First-principles data

Compound  Symmetry  Theory  Result
CsAsO3  Pmmn, #59  r²SCAN  theoretical density 4.302 g/cm³; average nearest-neighbor distance 1.925 Å; lattice parameter along the a axis 5.517 Å; lattice parameter b 6.138 Å; c lattice constant 5.832 Å; mean nearest-neighbour (NN) distance of arsenic for a coordination number of 3 1.637 Å
WGa2  Cmcm, #63  r²SCAN  theoretical density 11.88 g/cm³; average nearest-neighbor distance 2.579 Å; lattice parameter along the a axis 3.634 Å; lattice parameter b 13.65 Å; c lattice constant 3.645 Å; average Ga-site bond length (12 nearest neighbors) 2.812 Å
Ta3NbAs2P2  Cm  r²SCAN  theoretical density 10.60 g/cm³; average nearest-neighbor distance 2.548 Å; lattice parameter along the a axis 12.05 Å; lattice parameter b 3.384 Å; c lattice constant 6.782 Å; conventional-cell β 106.2 °
CaRh3InGe  P-6m2  r²SCAN  theoretical density 8.001 g/cm³; average nearest-neighbor distance 2.650 Å; lattice parameter along the a axis 5.781 Å; c lattice constant 3.845 Å; average In-site bond length (6 nearest neighbors) 2.603 Å
Ga2PBi  I-42d, #122  r²SCAN  theoretical density 6.219 g/cm³; average nearest-neighbor distance 2.472 Å; lattice parameter along the a axis 5.903 Å; c lattice constant 11.63 Å; average Ga-site bond length (4 nearest neighbors) 2.554 Å
Ti4C  I4_1/amd, #141  r²SCAN  theoretical density 4.715 g/cm³; average nearest-neighbor distance 2.165 Å; lattice parameter along the a axis 6.965 Å; c lattice constant 5.910 Å; average distance from the Ti site to the atoms in its nearest-neighbour shell 2.165 Å
BaMgAu2V2O8  P-3, #147  HSE06  theoretical density 6.703 g/cm³; average nearest-neighbor distance 1.895 Å; lattice parameter along the a axis 5.456 Å; c lattice constant 7.548 Å; average Au-site bond length (4 nearest neighbors) 2.352 Å
La6MoS12  R-3, #148  HSE06  theoretical density 4.349 g/cm³; average nearest-neighbor distance 2.643 Å; lattice parameter along the a axis 12.13 Å; c lattice constant 11.81 Å; average distance from the S site to the atoms in its nearest-neighbour shell 2.752 Å
Cd5STe4  Imm2, #44  HSE06  theoretical density 5.537 g/cm³; average nearest-neighbor distance 2.726 Å; lattice parameter along the a axis 4.542 Å; lattice parameter b 22.78 Å; c lattice constant 6.404 Å; mean Cd NN distance 2.681 Å
Ag2AlBSe4  I-4, #82  r²SCAN  theoretical density 5.419 g/cm³; average nearest-neighbor distance 2.265 Å; lattice parameter along the a axis 5.866 Å; c lattice constant 10.14 Å; average Ag-site bond length (4 nearest neighbors) 2.660 Å
InGaAlSbP4  Pm, #6  r²SCAN  theoretical density 4.074 g/cm³; average nearest-neighbor distance 2.415 Å; lattice parameter along the a axis 6.709 Å; lattice parameter b 3.972 Å; c lattice constant 7.651 Å; conventional-cell β 114.0 °
ScTiAg4Al2  P4/mmm, #123  r²SCAN  theoretical density 7.061 g/cm³; average nearest-neighbor distance 2.791 Å; lattice parameter along the a axis 4.571 Å; c lattice constant 6.509 Å; average Ag-site bond length (14 nearest neighbors) 2.992 Å